{"formula": "HfPdAgGa", "sg": "F-43m", "case": "on the lattice of HfPdCuGa", "xc": "LDA", "density of states within about 0.2 eV of the Fermi energy [states/eV per atom]": 0.339, "average electron speed at the Fermi level [10⁵ m/s]": 5.630}
{"formula": "PtNiCuAl3", "sg": "P3m1", "case": "under uniaxial strain of -1.2% in the [1-100] direction", "xc": "PBEsol", "density of states within about 0.2 eV of the Fermi energy [states/eV per atom]": 0.252, "direction-averaged ωp [eV]": 6.000, "product of resistivity and electron mean free path, averaged over directions [10⁻¹⁶ Ω m²]": 11.86, "uniaxial tensile stress (negative in compression) [GPa]": -1.695}
{"formula": "Mg2YAg3", "sg": "P4/mmm", "xc": "OFR2", "density of states within about 0.2 eV of the Fermi energy [states/eV per atom]": 0.488}
{"formula": "TaCoGe", "sg": "P4/nmm", "xc": "r²SCAN", "density of states within about 0.2 eV of the Fermi energy [states/eV per atom]": 0.367}
{"formula": "Hf5BN4", "sg": "I4/m", "case": "at a pressure of 3 GPa", "xc": "HSE06", "density of states within about 0.2 eV of the Fermi energy [states/eV per atom]": 0.210}
{"formula": "Pd3Cu5", "sg": "Cmmm", "case": "under uniaxial strain of +1.6% in the [001] direction", "xc": "HSEsol", "remark": "doubtful: it relaxed to a cell whose proportions differ from the given one's by over 8%", "density of states within about 0.2 eV of the Fermi energy [states/eV per atom]": 0.230, "elastic strain energy [meV/atom]": -1.063, "uniaxial tensile stress (negative in compression) [GPa]": -1.345}
{"formula": "Zr3Nb3Ir2", "sg": "R32", "xc": "r2SCAN+rVV10", "remark": "doubtful: the average over energy may be far from the value at the Fermi level itself, and can even change the other way", "density of states within about 0.2 eV of the Fermi energy [states/eV per atom]": 0.757}
{"formula": "monteponite (CdO)", "xc": "AM05", "density of states within about 0.2 eV of the Fermi energy [states/eV per atom]": 0.237, "average electron speed at the Fermi level [10⁵ m/s]": 2.399}
{"formula": "RhSn2", "sg": "Fm-3m", "case": "using the PtSn2 cell parameters", "xc": "r2SCAN+rVV10", "density of states within about 0.2 eV of the Fermi energy [states/eV per atom]": 0.394, "average electron speed at the Fermi level [10⁵ m/s]": 8.474}
{"formula": "SrNiRuGe2", "sg": "I-4m2", "xc": "GAM", "density of states within about 0.2 eV of the Fermi energy [states/eV per atom]": 0.486}
{"formula": "LaCoSi3", "sg": "I4mm", "xc": "WC", "density of states within about 0.2 eV of the Fermi energy [states/eV per atom]": 0.390}
{"formula": "HgMn4S2Te3", "sg": "R3m", "case": "using the HgZn4S2Te3 cell parameters", "xc": "r2SCAN+rVV10", "density of states within about 0.2 eV of the Fermi energy [states/eV per atom]": 0.201, "spin polarisation in the vicinity of the Fermi level [%]": -67.49, "highest spin moment of any atom [Bohr magnetons]": 4.481}